| Crystal | Symmetry | System | Functional | Atomic magnetic moment of oxygen [μB] |
|---|---|---|---|---|
| Ni | Fm-3m | adsorbed atomic O on the (111) surface, hcp-bound O at the A step (2 Ni_edge, 1 Ni_terrace), unreconstructed (557) vicinal with 12.0 Å wide terraces, step coverage 1 O per 7.3 Å | r2SCAN+rVV10 on rescaled PBEsol geometries | 0.2 |